DFT results

Hf2AuNiCu2In2 in P-4m2, No. 115 / r2SCAN meta-GGA / calculated VBM–CBM gap: 0.00 eV